1. vapor-phase oxidative addition (OA) step RhCl(CO) + HI → RhHClI(CO): transition-state theory with Eckart tunneling on ωB97M-V//ωB97X-D3(BJ) (remark: this method missed its lab check on rates; needs a change of spin, so may be far slower; overstated, as the saddle lies below the reactants; may be far slower at low pressure) log10(k_∞/k_coll) at 100 °C on the singlet surface -0.1, log10(k_∞/k_coll) at 200 °C on the singlet surface -0.3, log10(k_∞/k_coll) at 300 °C on the singlet surface -0.6, log10(k_∞/k_coll) at 400 °C on the singlet surface -0.9
2. clean TiN (100) facet, reaction Ru(EtCp)(dmpd) → Ru(EtCp)* + dmpd* (Ru(EtCp)(dmpd) = (2,4-dimethylpentadienyl)(ethylcyclopentadienyl)ruthenium) at a full inhibitor layer of aniline (bound by aniline → C6H6N* + ½ H2; 4.5 per nm²), less one molecule per cell,, 1.78 nm² supercell, gas pressure 10 Pa: transition-state theory on rev-vdW-DF2//r2SCAN+rVV10 (remark: not checked against measurements; a structure isn't fully relaxed; from a constrained structure, not a true saddle; the inhibitors move aside, over an unknown barrier; with estimated vibrations) log10 of the reactive sticking probability at 250 °C -42.0
3. gas-phase ligand exchange Si(CH3)3(N(CH3)2) + AlH3 → SiH(CH3)3 + AlH2(N(CH3)2): transition-state theory with Eckart tunneling on ωB97M-V//ωB97X-D3(BJ) (remark: not checked against measurements; overstated, as the saddle lies below the reactants) log10 of the per-collision reaction probability at 100 °C in the high-pressure limit -4.4, log10 of the per-collision reaction probability at 200 °C in the high-pressure limit -4.7, log10 of the per-collision reaction probability at 300 °C in the high-pressure limit -4.9, log10 of the per-collision reaction probability at 400 °C in the high-pressure limit -5.0
4. bare C54-phase TiSi2(001), reaction [C6H5N]H* + Hf(NMe2)4 → [C6H5N]Hf(NMe2)3* + HNMe2 (Hf(NMe2)4 = tetrakis(dimethylamido)hafnium) at a full inhibitor layer of aniline (bound by aniline → C6H6N* + H*; 4.5 per nm²), less one molecule per cell,, 1.57 nm² supercell, gas pressure 10 Pa: transition-state theory on rev-vdW-DF2//r2SCAN+rVV10 (remark: not checked against measurements; other bonds change too; the slab has a lower form; with estimated vibrations) log10 of the reactive sticking probability at 250 °C -20.5
5. a-Si3N4 with 4.3 NH2/nm² and 4.3 NH/nm², reaction N-H* + MoCl5 → N-MoCl4* + HCl, 1.16 nm² supercell, gas pressure 10 Pa: transition-state theory on rev-vdW-DF2//r2SCAN+rVV10 (remark: this method missed its lab check on sticking probabilities; its edge-sharing tetrahedra may be unusually reactive; one patch of a glass that a learned potential made; the slab has a lower form) log10 of the reactive sticking probability at 250 °C 0.0
6. the gas-phase oxidative addition Ru(C2H5)Cp(CO) + Si2H6 → Ru(C2H5)(SiH3)2Cp(CO): transition-state theory with Eckart tunneling on ωB97M-V//ωB97X-D3(BJ) (remark: this method missed its lab check on rates; may be far slower at low pressure) log10 of the per-collision reaction probability at 100 °C in the high-pressure limit -12.0, log10 of the per-collision reaction probability at 200 °C in the high-pressure limit -10.6, log10 of the per-collision reaction probability at 300 °C in the high-pressure limit -9.7, log10 of the per-collision reaction probability at 400 °C in the high-pressure limit -9.0
7. the gas-phase protolysis WH2Cp2 + HI → WHCp2I + H2: transition-state theory with Eckart tunneling on ωB97M-V//ωB97X-D3(BJ) (remark: this method missed its lab check on rates) log10 of the per-collision reaction probability at 100 °C in the high-pressure limit -15.6, log10 of the per-collision reaction probability at 200 °C in the high-pressure limit -13.1, log10 of the per-collision reaction probability at 300 °C in the high-pressure limit -11.4, log10 of the per-collision reaction probability at 400 °C in the high-pressure limit -10.2
8. bimolecular gas-phase exchange NbCl5 + AlH(CH3)2 → NbHCl4 + Al(CH3)2Cl: transition-state theory with Eckart tunneling on ωB97M-V//ωB97X-D3(BJ) (remark: not checked against measurements; in ωB97M-V at 300 °C it's limited by collisions, so only an upper bound; overstated, as the saddle lies below the reactants) log10 of the per-collision reaction probability at 100 °C in the high-pressure limit 0.0, log10 of the per-collision reaction probability at 200 °C in the high-pressure limit 0.0, log10 of the per-collision reaction probability at 300 °C in the high-pressure limit 0.0, log10 of the per-collision reaction probability at 400 °C in the high-pressure limit 0.0
9. gas-phase reaction CH3CH2SH + SiH(NH2)3 → H2 + Si(NH2)3(SCH2CH3), second reactant: a molecular model of a hydride on nitride; surface modeled: silicon nitride: transition-state theory with Eckart tunneling on ωB97M-V//ωB97X-D3(BJ) (remark: not checked against measurements) log10 of the per-collision reaction probability at 100 °C in the high-pressure limit -28.1, log10 of the per-collision reaction probability at 200 °C in the high-pressure limit -23.5, log10 of the per-collision reaction probability at 300 °C in the high-pressure limit -20.6, log10 of the per-collision reaction probability at 400 °C in the high-pressure limit -18.5
10. bimolecular gas-phase exchange Si(OCH3)4 + Si2H6 → SiH(OCH3)3 + CH3OSiH2SiH3: transition-state theory with Eckart tunneling on ωB97M-V//ωB97X-D3(BJ) (remark: not checked against measurements) log10 of the per-collision reaction probability at 100 °C in the high-pressure limit -21.7, log10 of the per-collision reaction probability at 200 °C in the high-pressure limit -18.3, log10 of the per-collision reaction probability at 300 °C in the high-pressure limit -16.2, log10 of the per-collision reaction probability at 400 °C in the high-pressure limit -14.6
11. amorphous Al2O3 with 7.2 OH per nm², reaction [C5H7O2]* + Mo(C6H6)2 → [C5H7O2]Mo(C6H6)* + C6H6 at a full inhibitor layer of acetylacetone (enol) (bound by Hacac + OH* → C5H7O2* + H2O; 3.6 per nm²), less one molecule per cell,, 1.11 nm² cell, gas at 10 Pa: transition-state theory on optB88-vdW//r2SCAN+rVV10 (remark: not checked against measurements; a lower path may exist; a structure isn't fully relaxed; an unconfirmed saddle; one patch of a glass that a learned potential made; the slab has a lower form; with estimated vibrations) log10 of the reactive sticking probability at 250 °C -17.5
12. bare (0001) face of ruthenium, reaction CF3C2H4SH → C3H4F3S* + H* (by S-H scission), 1.01 nm² supercell, gas pressure 10 Pa: transition-state theory on rev-vdW-DF2//r2SCAN+rVV10 (remark: this method missed its lab check on sticking probabilities; an upper limit; no saddle was found) log10 of the reactive sticking probability at 250 °C 0.0
13. gas-phase formation of BCl2N(CH3)2 and HCl from BCl3 and HN(CH3)2 by protonolysis: transition-state theory with Eckart tunneling on ωB97M-V//ωB97X-D3(BJ) (remark: this method missed its lab check on rates; overstated, as the saddle lies below the reactants) log10 of the per-collision reaction probability at 100 °C in the high-pressure limit -4.3, log10 of the per-collision reaction probability at 200 °C in the high-pressure limit -4.5, log10 of the per-collision reaction probability at 300 °C in the high-pressure limit -4.6, log10 of the per-collision reaction probability at 400 °C in the high-pressure limit -4.7
14. bimolecular gas-phase exchange CrO2Cl2 + Si2H6 → CrH(O)2Cl + SiH3SiH2Cl: transition-state theory with Eckart tunneling on ωB97M-V//ωB97X-D3(BJ) (remark: not checked against measurements) log10 of the per-collision reaction probability at 100 °C in the high-pressure limit -18.7, log10 of the per-collision reaction probability at 200 °C in the high-pressure limit -15.8, log10 of the per-collision reaction probability at 300 °C in the high-pressure limit -13.9, log10 of the per-collision reaction probability at 400 °C in the high-pressure limit -12.5
15. bimolecular gas-phase exchange TaBr5 + Si2H6 → TaHBr4 + SiH3SiH2Br: transition-state theory with Eckart tunneling on ωB97M-V//ωB97X-D3(BJ) (remark: not checked against measurements) log10 of the per-collision reaction probability at 100 °C in the high-pressure limit -14.5, log10 of the per-collision reaction probability at 200 °C in the high-pressure limit -12.5, log10 of the per-collision reaction probability at 300 °C in the high-pressure limit -11.2, log10 of the per-collision reaction probability at 400 °C in the high-pressure limit -10.3
16. insertion reaction SnCl4 + SiF2 → Sn(SiClF2)Cl3 in the gas phase: transition-state theory with Eckart tunneling on ωB97M-V//ωB97X-D3(BJ) (remark: this method missed its lab check on rates; may be far slower at low pressure) log10 of the per-collision reaction probability at 100 °C in the high-pressure limit -7.2, log10 of the per-collision reaction probability at 200 °C in the high-pressure limit -6.7, log10 of the per-collision reaction probability at 300 °C in the high-pressure limit -6.4, log10 of the per-collision reaction probability at 400 °C in the high-pressure limit -6.1